DFT results

amorphous In-Ga-Zn oxide (In:Ga:Zn = 3:1:1), In atom (bonded to 5 O at 2.04 to 2.48 Å), defect-free, quenched sample 6 by r2SCAN with semicore states (remark: such values missed their lab check, which had only other elements; a learned potential made the glass) → quadrupole coupling C_Q of ¹¹⁵In -378 MHz
amorphous 10:1:1 indium-gallium-zinc oxide, In atom (bonded to 5 O; 3.97 Å from the defect) at an O vacancy holding two H (charge +2; as one H on metal and a hydroxyl; the missing O was bonded to 2 In and 1 Ga; nearest metals Ga at 1.8 Å, In at 2.0 Å, In at 2.3 Å, In at 3.2 Å and In at 3.5 Å) by r2SCAN meta-GGA (remark: such values missed their lab check, which had only other elements; a learned potential made the glass; the sign means little, as η is near 1) → quadrupole coupling C_Q of ¹¹⁵In 256 MHz, field-gradient asymmetry η 0.93